Simulation summary

With HSE06+D3, we obtain for Zn2ScO2N [R3m] a total magnetic moment per atom of 0.0 Bohr magnetons per atom.

With PBE, we obtain for platinum monoboride [P63/mmc] a total magnetic moment per atom of 0.0 Bohr magnetons per atom.

Calculations on LiBiO2 [R-3m] with r2SCAN+rVV10 yield a total magnetic moment per atom of 0.0 Bohr magnetons per atom.

With r2SCAN+rVV10, we obtain for cubic CsHgCl3 a total magnetic moment per atom of 0.0 Bohr magnetons per atom.

With PBEsol, we obtain for MAX-phase Ti2GaC a total magnetic moment per atom of 0.0 Bohr magnetons per atom.

With r2SCAN+rVV10, we obtain for BiTh2N2 [I4/mmm] a total magnetic moment per atom of 0.0 Bohr magnetons per atom.

Calculations on MgBe15S16 [I-43m] with r2SCAN yield a total magnetic moment per atom of 0.0 Bohr magnetons per atom.

With r2SCAN, we obtain for SrNiGe [Pnma] a total magnetic moment per atom of 0.0 Bohr magnetons per atom.

Calculations on IrSi [Cmcm] with PBE yield a total magnetic moment per atom of 0.0 Bohr magnetons per atom.

With r2SCAN, we obtain for AgLa3O5 [Pm] a total magnetic moment per atom of 0.0 Bohr magnetons per atom.

With r2SCAN, we obtain for Pb3Ta2Nb2O13 [Pmma] a total magnetic moment per atom of 0.0 Bohr magnetons per atom.

Calculations on Au3InBi [P21/c] with r2SCAN+rVV10 yield a total magnetic moment per atom of 0.0 Bohr magnetons per atom.

With r2SCAN, we obtain for Zn4P6N12Te [I-43m] a total magnetic moment per atom of 0.0 Bohr magnetons per atom.

With r2SCAN, we obtain for PdPtCu [P2/m] a total magnetic moment per atom of 0.0 Bohr magnetons per atom.

With r2SCAN, we obtain for B2 MgTl a total magnetic moment per atom of 0.0 Bohr magnetons per atom.

Calculations on YCBr [C2/m] with vdW-DF-cx yield a total magnetic moment per atom of 0.0 Bohr magnetons per atom.

Calculations on KHgSbS3 [C2/c] with r2SCAN+rVV10 yield a total magnetic moment per atom of 0.0 Bohr magnetons per atom.

Calculations on RhThTe [P4/nmm] with r2SCAN+rVV10 yield a total magnetic moment per atom of 0.0 Bohr magnetons per atom.

With PBE, we obtain for LaTiNb8 [P4/nmm] a total magnetic moment per atom of 0.0 Bohr magnetons per atom.

Calculations on LaAsS [Pnma] with r2SCAN yield a total magnetic moment per atom of 0.0 Bohr magnetons per atom.

Calculations on BaU2O7 [I4/mmm] with r2SCAN+rVV10 yield a total magnetic moment per atom of 0.0 Bohr magnetons per atom.

Calculations on LaScSe3 [Pnma] with r2SCAN yield a total magnetic moment per atom of 0.0 Bohr magnetons per atom.

With r2SCAN+rVV10, we obtain for alpha-uranyl oxide [P-3m1] a total magnetic moment per atom of 0.0 Bohr magnetons per atom.

With r2SCAN+rVV10, we obtain for Y3Te4F [C2/m] a total magnetic moment per atom of 0.0 Bohr magnetons per atom.

With r2SCAN, we obtain for UPb3 [Pm-3m] a total magnetic moment per atom of 0.0 Bohr magnetons per atom.

With r2SCAN+rVV10, we obtain for K2TiTeO6 [Fm-3m] a total magnetic moment per atom of 0.0 Bohr magnetons per atom.

Calculations on CsSiHSe [C2/m] with r2SCAN+rVV10 yield a total magnetic moment per atom of 0.0 Bohr magnetons per atom.

Calculations on cadmium(II) iodate [Cmc21] with r2SCAN+rVV10 yield a total magnetic moment per atom of 0.0 Bohr magnetons per atom.

With r2SCAN+D4, we obtain for yttrium(III) iodide [R-3] a total magnetic moment per atom of 0.0 Bohr magnetons per atom.

With r2SCAN+rVV10, we obtain for Pb2SnO6 [P-31m] a total magnetic moment per atom of 0.0 Bohr magnetons per atom.

Calculations on ZrBr [R-3m] with r2SCAN+rVV10 yield a total magnetic moment per atom of 0.0 Bohr magnetons per atom.

Calculations on V2Si2O9 [Pmn21] with r2SCAN yield a total magnetic moment per atom of 0.0 Bohr magnetons per atom.